Calculated properties

* hexagonal WSi2: HSE calculated lowest direct band-gap energy E_dir 1.156 eV
* brookite TiO2, uniaxially strained by +0.8% along [001]: GFN1-xTB (tight binding) calculated band gap 2.06 eV [observed: unstrained TiO2 (brookite, Pbca): band gap = 3.0 eV]
* Mg2Pt2Ga in No. 12: r²SCAN volume 17.3 Å³ per atom
* Zr2NiGe in No. 11: HSEsol calculated band gap 0.00 eV
* ScMnFe4 in F-43m: LDA (remark: doubtful: it includes the strain energy of another functional's geometry) E_form 0.09 eV/atom
* CoPtGe in No. 216: LDA E_form -0.09 eV/atom
* AgInSn2 in No. 123, +4.5% [100]/[001] shear strain: HISS density of states N(E) averaged over approximately EF ± 0.2 eV 0.330 states/eV per atom, ⟨vF⟩ 10.62 10⁵ m/s, τ_shear 0.454 GPa
* Ni3AgN in No. 221, (001)-plane biaxial strain: -3%: r²SCAN volume 10.6 Å³ per atom
* La2PtCu in No. 38: r²SCAN density of states N(E) averaged over approximately EF ± 0.2 eV 0.889 states/eV per atom, ⟨vF⟩ 3.860 10⁵ m/s
* BaSrMg4Ag6 in P6/mmm, +4.5% biaxial strain in the (10-10) plane: OFR2 density of states N(E) averaged over approximately EF ± 0.4 eV 0.476 states/eV per atom
* ZrHfSe2Te2 in No. 10, fixed ZrTiSe2Te2 cell: r2SCAN+D3(BJ) (remark: without LO-TO splitting) highest optical phonon frequency at Γ 244 cm^-1
* ordered WSi0.5Ge0.5 in No. 10: N12 calculated band gap 0.00 eV
* RhIrAl2 in No. 225: PET-OMAD-S (machine-learned potential) volume 13.2 Å³ per atom
* Hf2ZrS3Se3 in No. 156, at 2 GPa: r²SCAN calculated lowest direct band-gap energy E_dir 1.206 eV
* InGaAl2Sb4 in No. 8: GGA-PBEsol volume 30.3 Å³ per atom
* Zr2PdSi2 in Immm: r2SCAN+SOC density of states N(E) averaged over approximately EF ± 0.2 eV 0.570 states/eV per atom